DFT (r2SCAN) predicts that CdIn2SiAs4 (I-42m) has a lowest optical phonon at the zone centre (negative if imaginary) of 51.80 cm⁻¹, a mean lattice thermal conductivity at 300 K of 9.340 W/(m K), a lattice thermal conductivity across the c axis at 300 K of 9.570 W/(m K), a lattice thermal conductivity along the c axis at 300 K of 8.881 W/(m K) and a mean lattice thermal conductivity at 300 K with a single isotope of each element of 9.445 W/(m K). rev-vdW-DF2 predicts that orthorhombic Sn2S3Te (Pmn2_1, #31) has an energy of formation of -0.34 eV/atom. DFT-PBEsol predicts that trigonal Sn3Ge4C (P3m1, #156) (at 3 GPa) has a density of states within about 0.2 eV of the Fermi level of 0.133 states/eV per atom. DFT-PBEsol gives half-Heusler NbRuSb (F-43m) (-3.6% biaxial strain in the (001) plane) a volume of 18.5 Å³/atom. r2SCANh predicts that tetragonal KLi2AsS4 (I-42m, #121) has a computed band gap of 2.93 eV. DFT-PBEsol predicts that orthorhombic In2GaAlP4 (Pmm2, #25) has an energy of formation of -0.32 eV/atom. hybrid DFT (HSE06) gives tetragonal Ga2SiSe (I-42d, #122) a computed band gap of 1.78 eV. hybrid DFT (HSE06) gives orthorhombic ScRuGa (Cmcm, #63) an elastic Debye temperature of 387.4 K. rVV10 predicts that hexagonal HfWSe2Te2 (P-6m2, #187) has a bulk modulus of 36 GPa. hybrid DFT (HSE06) predicts that Pb3HgSTe3 (Amm2) has a computed smallest direct gap of 1.094 eV. optB88-vdW predicts that cubic NbFeCoSi (F-43m, #216) has an energy of formation of -0.34 eV/atom. PET-MAD-S 1.6+D3(BJ) (machine-learned potential) predicts that rhombohedral BSe (R-3m, #166) (+1.6% biaxial strain in the (0001) plane) (remark: without LO-TO splitting) has a top optical phonon of 1004 cm-1.